Calculated properties

Be$_{2}$MgTe$_{3}$ (space group Cc) was studied in r2SCAN meta-GGA, where its magnetic moment per atom equals 0.00 μ_B/atom.
Within the study of doping limits (r²SCAN, against HSE06's band edges), kesterite ZnCu$_{2}$GeSe$_{4}$ is found to have a CBM energy minus n-type Fermi-level pinning energy of 0.41 eV and an E$_{F}$ − E$_{V}$ at the p-type doping limit of 0.12 eV.
Sr3CoN3 (space group P63/m) was studied in r2SCAN meta-GGA, where its calculated density equals 4.55 g/cm3, its signed distance to the hull of all other phases (positive above) equals -2 meV/atom and its cohesive energy of the solid equals 4.19 eV atom⁻¹.
Within r²SCAN+rVV10, TiP$_{2}$ (space group Pnma) is found to have an E$_{f}$ of -0.92 eV atom⁻¹.
PtGeTe (space group P213) was studied in r²SCAN+rVV10, where its minimum swap energy ΔE$_{swap}$ over pairs of unlike atoms equals 0.58 eV.
Within r2SCAN meta-GGA, TiPrGe (space group P4/nmm) is found to have a calculated density of 6.25 g/cm3, a signed distance to the hull of all other phases (positive above) of 5 meV/atom and a total density of states (TDOS) at E$_{F}$ of 0.50 per eV per atom.
Within r²SCAN+rVV10, InBa$_{2}$ (space group Pnma) is found to have a volume per atom of 43.0 Å³/atom.
Within r2SCAN meta-GGA, Ag$_{2}$Gd (space group I4/mmm) is found to have an average energy of a set of vacancies of 1.31 eV.
Within r2SCAN meta-GGA, a (02$\bar{1}$) slab of Ag$_{9}$Si$_{2}$O$_{11}$N (space group P1) is found to have a γ$_{surf}$ of 0.49 J/m2.
SnK$_{2}$Te$_{5}$ (space group I4/mcm) was studied in HSE06 hybrid DFT, where its calculated smallest direct gap equals 1.05 eV and its bandgap calculated with spin–orbit coupling (SOC) equals 0.96 eV.
Within r2SCAN meta-GGA, MgB$_{12}$C$_{2}$ (space group Pm) is found to have a magnetic moment per atom of 0.00 μ_B/atom.
CoTc$_{5}$ (space group Cmmm) was studied in r2SCAN meta-GGA, where its largest atomic magnetic moment equals 1.34 μB, its saturation magnetic polarisation J$_{s}$ equals 0.00 T, its magnitude of the spin polarisation of the Fermi-level density of states equals 0.00 % and its min(E$_{non}$-FM) − E$_{FM}$ equals -12 meV per magnetic atom.
Within r2SCAN meta-GGA, RuBe2Zn (space group P4/mmm) is found to have a calculated density of 7.24 g/cm3, a signed distance to the hull of all other phases (positive above) of 84 meV/atom, a cohesive energy of the solid of 4.10 eV atom⁻¹ and a total density of states (TDOS) at E$_{F}$ of 0.29 per eV per atom.
Within HSE06 hybrid DFT, Zn2TaN3 (space group Cmc21) (no spin) is found to have an E$_{f}$ of -0.35 eV atom⁻¹.
Within r2SCAN meta-GGA, Hg$_{2}$AuEu (space group Cmcm) (remark: the magnetic order is undecided) is found to have a largest atomic magnetic moment of 6.81 μB, a saturation magnetic polarisation J$_{s}$ of 0.00 T, a magnitude of the spin polarisation of the Fermi-level density of states of 0.00 % and a min(E$_{non}$-FM) − E$_{FM}$ of -2 meV per magnetic atom.
SnCdAg$_{2}$Te$_{2}$Se$_{2}$ (space group C2) was studied in r²SCAN+rVV10, where its Wulff area fraction of the main facet family equals 36 % and its ECS flatness equals 1.019.
A (11$\bar{2}$2) slab of Ti$_{5}$Si$_{3}$ (space group P6$_{3}$/mcm) was studied in r2SCAN meta-GGA, where its γ$_{surf}$ equals 2.17 J/m2.
A (11$\bar{2}$0) slab of Co$_{2}$Fe$_{7}$ (space group P$\bar{3}$m1) was studied in r2SCAN meta-GGA, where its work function equals 4.90 eV.
TcV$_{8}$ (space group R$\bar{3}$) was studied in r2SCAN meta-GGA, where its calculated density equals 6.98 g/cm3, its signed distance to the hull of all other phases (positive above) equals -3 meV/atom, its cohesive energy of the solid equals 4.99 eV atom⁻¹ and its total density of states (TDOS) at E$_{F}$ equals 1.19 per eV per atom.
Within r²SCAN+rVV10, Sc5As4Se (space group Immm) is found to have a calculated density of 4.94 g/cm3, a signed distance to the hull of all other phases (positive above) of 3 meV/atom, a cohesive energy of the solid of 5.30 eV atom⁻¹ and a total density of states (TDOS) at E$_{F}$ of 0.20 per eV per atom.
A (130) slab of Ru$_{4}$LaB$_{4}$ (space group P4$_{2}$/n) was studied in r2SCAN meta-GGA, where its work function equals 4.37 eV.
Within r²SCAN+rVV10, RbCu2TaTe4 (space group Ama2) is found to have an E$_{f}$ of -0.53 eV atom⁻¹.
Within r2SCAN meta-GGA, a (31$\bar{1}$) slab of Zr$_{4}$BN$_{2}$ (space group C2/m) (remark: on (31−1), with the saddle 0.58 eV below the gas) is found to have a r2SCAN H$_{2}$O(g) dissociative chemisorption barrier of 0.00 eV.
Within HSE06 hybrid DFT, Sn$_{4}$SrO$_{9}$ (space group P321) is found to have a calculated band gap of 3.52 eV.